r²SCAN run on LaH2F in #191, uniaxial ε_[11-20] = -3%, ε⊥ = 0 finished: static permittivity = 14.3
GGA-PBE run on GaAl3P2As2 in #6, under biaxial strain of +2% in the (001) plane, other dimensions fixed finished: static permittivity = 12.3
LDA run on Al3P2As in #156 finished: static permittivity = 10.8
GGA-PBEsol run on LaCuOS in P4/nmm, +1.5% uniaxial strain along [110] finished: static permittivity = 21.5
AM05 run on half-Heusler ThPtSn (remark: doubtful) finished: static permittivity = 27.4
GGA-PBE run on MgCdZn2O4 in #38, uniaxial ε_[010] = +1.5%, ε⊥ = 0 (remark: doubtful) finished: static permittivity = 9.9
r²SCAN run on cubic perovskite potassium zinc fluoride, uniaxial ε_[001] = -2.4%, ε⊥ = 0 finished: static permittivity = 8.0 [measured: unstrained KZnF3 (Pm-3m): static permittivity = 8.85]
GGA-PBE run on TiGe3O8 in #12 finished: static permittivity = 28.8
GGA-PBEsol run on Sr2H2ClBr in #99, 16 GPa finished: static permittivity = 7.0
LDA run on MgZnSn2O6 in #146 finished: static permittivity = 11.9
GGA-PBEsol run on Sc2Ti2O7 in #12, uniaxially strained by +1.5% along [100] finished: static permittivity = 16.0
GGA-PBE run on lithium hexafluorotitanate in #136, uniaxial ε_[100] = -1.5%, ε⊥ = 0 finished: static permittivity = 10.3